DFT results

Calculations on K₂ZrO₃ (potassium zirconate) (space group No. 65) with DFT-HSE06 yield a calculated density of 3.735 g/cm^3, a mean nearest-neighbour (NN) spacing of 2.241 Å, an a-axis lattice constant of 4.554 Å, a b-axis length of 12.98 Å, a unit cell dimension c of 3.270 Å and a mean bond length between the K site and its 5 nearest neighbours of 2.645 Å. In experiments on K2ZrO3 (Pnma), the density is 3.3 g/cm³ (single crystal, X-ray density, X-ray diffraction).
Calculations on half-Heusler titanium cobalt antimonide (-1% uniaxial strain along [110]) with DFT-r2SCAN yield a calculated density of 7.606 g/cm^3, a mean nearest-neighbour (NN) spacing of 2.519 Å, a minimum first-shell coordination distance d_min of Co of 2.516 Å, a longest Co bond length in the first coordination shell of 2.546 Å and a mean strain normal to the load axis of 0.284 %.
Calculations on HfCu₂Zn (space group No. 225) with DFT-PBEsol yield a calculated density of 10.93 g/cm^3, a mean nearest-neighbour (NN) spacing of 2.635 Å, an a-axis lattice constant of 6.086 Å and a mean bond length between the Hf site and its 8 nearest neighbours of 2.635 Å.
Calculations on KMg₄As₃ (space group No. 123) with DFT-PBEsol yield a calculated density of 2.987 g/cm^3, a mean nearest-neighbour (NN) spacing of 2.775 Å, an a-axis lattice constant of 4.424 Å, a unit cell dimension c of 10.26 Å and a mean first-shell distance ⟨R⟩ for the As site of 2.697 Å.